With r2SCAN on HSE06 geometries, we obtain for the V_Al–V_O pair in theta-aluminum(III) oxide (charge +2, spin 3/2, on the Al site with 4 O at a mean 1.77 Å and the O site with 3 Al at a mean 1.83 Å, about Cs symmetry, nucleus: Al with 4 O at 1.75 to 1.80 Å, 3.39 Å from the atom with the most spin, mean of 2 alike) (remark: the ground state is unsure) a ²⁷Al nuclear quadrupole coupling constant (NQCC) of -8.03 MHz and a spin density integrated over the atom's Voronoi cell of -0.003 electrons. With rev-vdW-DF2, we obtain for the reaction Si3H8* → SiH3SiHSiH3* + H* on Si-terminated CoSi2(111) precovered with 16.1 Si per nm² (1.12 nm² cell) a silicon-hydrogen distance in the activated complex (bond being broken) of 1.73 Å, an abs(ν_imag) at the TS, rigid slab of 429 cm^-1, a net charge on the adsorbate at the saddle point (Bader partitioning) of -0.21 e and a zero-point energy contribution to the forward activation barrier of -0.10 eV. With HSE06 hybrid DFT, we obtain for Ga-site Sn in free-standing GaSe single layer (remark: such values missed their lab check) a trap level Et − Ev (+/0) of 1.84 eV, a donor ionization energy (+/0) of 1.00 eV, an ε(+1/0) − E_vac of -4.47 eV, an acceptor ionization energy (0/-) of 2.30 eV, a trap depth Ec − Et (0/-) of 0.55 eV and an ε(0/-1) − E_vac of -4.01 eV. Calculations on P42/nmc-phase HfO₂ whose cation sites are 12.5% Al and whose O sites are 3.12% vacant, the vacancies compensating the dopant (on a (001) polar-phase template at 0% epitaxial strain, in its own energetically favored orientation, one Hf₂₈Al₄O₆₂ quasirandom configuration) with r2SCAN+rVV10 (remark: not checked against measurements; the tetragonal cell is distorted, and is tetragonal only on average) yield a smallest pseudocubic lattice constant of 4.973 Å, a length of the middle pseudocubic axis of 5.022 Å and a pseudocubic long-axis length of 5.248 Å. Calculations on the gas-phase dissociative ionization e⁻ + SiMeI → SiMe⁺ + I + 2 e⁻ with ωB97M-V//ωB97X-D3(BJ) (remark: not checked against measurements) yield an Eth (thermochemical, 0 K) of 9.85 eV. With rev-vdW-DF2, we obtain for the formation of Rh* and Cl* from RhCl* on the Rh(211) surface with O preadsorbed at an areal density of 7.5 nm⁻² (A = 1.07 nm²) (remark: this method missed its lab check on clean surfaces' barriers; the barrier may be far too high, as the path may not begin at the reactant's lowest pose; the surface itself rearranges; the layer rearranges into a higher form than its reference, and a lower one may exist) an Ea,rev (from separately adsorbed products) of 0.51 eV and a change in transition-state energy from the clean surface, with both energies relative to the gas of 1.19 eV. With r2SCAN with HSE06 band edges, we obtain for the Wᵢ defect in CuAu-I GaAlAs₂ (ordered alloy) (remark: a lower state may be missing; spin-orbit coupling matters here, and is left out; less sure for a partly filled d or f shell) a trap level Et − Ev (2+/+) of 0.43 eV, a trap depth Ec − Et (2+/+) of 1.41 eV, a trap level Et − Ev (+/0) of 0.92 eV and a donor ionization energy (+/0) of 0.93 eV. With r2SCAN+rVV10, we obtain for the band of the torsion of OH bonded to Si (mixed with the rock of CH3 bonded to N; the higher in wavenumber of 2 such; one mode per cell) at the reacting site after the step O-H* + SiMe3(NMe2) → O-SiMe2(NMe2)* + CH4 on a-SiO₂ with 4.1 surface OH sites per nm² (simulation cell of 1.5 nm²) (remark: one small patch, and a learned potential made the glass; noisy force constants; the product may have lower forms) a weight of the assigned motion in the band of 51 %.